Compound	Symmetry	Case	Theory	Remark	Result
Cu	Fm-3m, no. 225	Ir replacing Cu at the coherent twin interface with (111) twin plane	r2SCAN	not checked against measurements	segregation energy (on the site nearest the fault plane, negative if bound) 0.011 eV; segregation energy (on the lowest site near the fault, negative if bound) -0.012 eV
a free-standing (001) film of 6 cation layers cut from polar orthorhombic (Pca21) HfO2	-	polar axis c, 1×2 cell, with 1 × (O²⁻ added on the positive face and O²⁻ taken off on the negative face) per 52 Å² cell	one-shot HSE06 on r²SCAN+rVV10 orbitals and geometries	not checked against measurements	surface energy (mean of both faces) 1.9 J/m²; energy relative to the bulk monoclinic (P21/c) phase 583.0 meV per cation; energy of the crystal that it was cut from relative to the bulk monoclinic (P21/c) phase 71.9 meV per cation
clean α-quartz SiO2(0001) with its dangling bonds closed by Si-O-Si linkages	-	reaction BCl3 → BCl2* + Cl* (dissociative adsorption), 1.44 nm² supercell	r²SCAN+rVV10	so low a frequency is only rough	lower bound on the transition state's imaginary frequency 72 cm-1
wurtzite GaN containing 4.17 at.% boron relative to total cations	-	zero stress, one Ga46B2N48 special quasirandom structure (SQS), single-domain	r2SCAN	not checked against measurements	elastic constant C11 370 GPa; elastic constant C12 134 GPa; elastic constant C13 97 GPa; elastic constant C33 409 GPa; elastic constant C44 101 GPa
the gas-phase dissociation AlHEt → AlH + C2H5	-	-	B2GP-PLYP-D3(BJ)//ωB97X-D3(BJ)	not checked against measurements	bond dissociation energy at 0 K 1.72 eV
zinc-blende Si0.5Ge0.5	-	point defect V_Ge, ordered alloy, total magnetic moment 0 μB for q = 0 and 1 μB for q = -1	r2SCAN	the same atoms are lower as another defect; the spin is unsure; this method missed its lab check	transition level above valence band (0/-1) 0.34 eV; transition level below conduction band (0/-1) 0.43 eV
TaZn2	P63/mmc, no. 194	r2SCAN-relaxed structure	r²SCAN + Boltzmann transport with a constant relaxation time	this method missed its lab check on Hall coefficients for a constant mean free path; the mean Hall coefficient's sign depends on the scattering that is assumed	ordinary weak-field Hall coefficient at 295 K (negative if electron-like) (field along a) -8.09 ×10⁻¹⁰ m³/C; ordinary weak-field Hall coefficient at 295 K (negative if electron-like) (field along c) -10.7 ×10⁻¹⁰ m³/C; ordinary weak-field Hall coefficient at 295 K (negative if electron-like) (averaged over directions) -8.97 ×10⁻¹⁰ m³/C
bond-breaking step that turns adsorbed SiH2 into adsorbed SiH plus hydrogen adatom on Co/Si-terminated CoSi(100)	-	-	harmonic transition-state theory on r²SCAN+rVV10//rev-vdW-DF2	the same calculation in rev-vdW-DF2 missed its lab check on barriers; the slab's lower magnetic state isn't used	log10 of the forward rate constant in s⁻¹ (200 °C) 9.8; log10 of the forward rate constant in s⁻¹ (300 °C) 10.5; log10 of the forward rate constant in s⁻¹ (400 °C) 11.0; log10 of the backward rate constant in s⁻¹ (300 °C, per site at unit coverages) 13.1
clean α-Al2O3(0001) surface	-	ordered monolayer of the carboxylic acid C13H23F3O2 (R-COOH → RCOO* + H*, R = 12,12,12-trifluorododecyl, H* on a surface anion), 3.41 × 10¹⁴ molecules/cm², 2 per cell	rev-vdW-DF2	not checked against measurements	reaction energy per molecule (from the uncoated surface and the gas, negative if favourable) -3.30 eV; reaction energy per area (from the uncoated surface and the gas, negative if favourable) -11.2 eV/nm²
dissociative electron attachment to gas-phase ReOCl2 yielding ReCl2⁻ + O	-	-	ωB97M-V//ωB97X-D3(BJ)	not checked against measurements	thermochemical threshold energy at 0 K 4.01 eV
free-standing (101) slab of tetragonal (P42/nmc) Hf0.5Zr0.5O2 with 5 cation layers	-	Miller indices referred to a 3.6 × 3.6 × 5.2 Å cell, alternating Hf and Zr planes, 1 HCl adsorbed per 45 Å² cell on each surface	r²SCAN+rVV10	not checked against measurements; sensitive to the arrangement of H; the k-mesh can miss a band edge	electron affinity (from the bulk band edge, mean of both faces) 3.31 eV
amorphous In-Ga-Zn oxide (In:Ga:Zn = 5:1:6)	-	O atom (neighbours Zn at 1.92 Å (which has 4 O), Zn at 1.99 Å (3 O), Zn at 2.09 Å (4 O); H at 2.29 Å; 1.69 Å from the defect) at an O vacancy holding one H (charge -1; as H on metal; the missing O was bonded to 1 In, 1 Ga and 2 Zn; nearest metals Zn at 1.9 Å, Ga at 1.9 Å, In at 2.2 Å, Zn at 2.3 Å and Zn at 3.4 Å)	HSE06 on r²SCAN geometries	such values missed their lab check; a learned potential made the glass; it may ionize in a larger cell; metals trap two of the electrons, and in HSE06 such forms are almost never as stable as charge +1	quadrupole coupling C_Q of ¹⁷O -5.41 MHz; field-gradient asymmetry η 0.68